First-principles data

orthorhombic GeAsSe in Pnna, two-dimensional structure, 3 layers thick; r2SCAN+D3(BJ); valence band maximum below the vacuum level: 5.86 eV
MoO3-II, two-dimensional structure, 1-layer; WC; valence band maximum below the vacuum level: 8.45 eV; vs measured: MoO3 (Pnma): ionisation energy 9.5 eV
rhombohedral InGaO3 in R-3, (0001) surface plane, film thickness 18.8 Å; PBEsol; valence band maximum below the vacuum level: 6.23 eV
trigonal Ag2LiCl2Br in P3m1, (11-20) surface plane, film thickness 5.8 Å; PBEsol; valence band maximum below the vacuum level: 6.38 eV
tetragonal CaMoO4 in I4_1/a, (001) surface plane, film thickness 11.1 Å; PBE; valence band maximum below the vacuum level: 7.10 eV
tetragonal Sr2ZrTiO6 in I4/m, (100) surface plane, film thickness 11.4 Å; PBE; valence band maximum below the vacuum level: 6.03 eV
rhombohedral CdCl2 in R-3m, two-dimensional structure, 3 layers thick; HSE06; valence band maximum below the vacuum level: 8.90 eV
Sb2O2BrI in P4mm, sheet, 2 layers; PBE+D3(BJ) (remark: doubtful); valence band maximum below the vacuum level: 6.42 eV
orthorhombic Cd2ZnS2Se in Imm2, (100) surface plane, film thickness 6.1 Å; PBEsol; valence band maximum below the vacuum level: 5.83 eV
3R-MoSe2, two-dimensional structure, 2 layers thick; r2SCAN+rVV10 (remark: doubtful); valence band maximum below the vacuum level: 5.29 eV
Pb3SnI8, two-dimensional structure; PBE+D3; valence band maximum below the vacuum level: 5.91 eV
rock-salt MgS in Fm-3m, (001) surface, 7.8 Å film; PBEsol; valence band maximum below the vacuum level: 5.58 eV
SnBiSbTe4, sheet; HSE06@PBE; valence band maximum below the vacuum level: 5.26 eV
monoclinic GeO2 in C2/m, (001) surface plane, film thickness 6.4 Å; PBE; valence band maximum below the vacuum level: 7.54 eV
PtSeS, two-dimensional structure; HSE03; valence band maximum below the vacuum level: 6.36 eV
Sn4S5Se3 in P3m1, sheet, 1 layer; PBE+D3(BJ) (remark: doubtful); valence band maximum below the vacuum level: 6.12 eV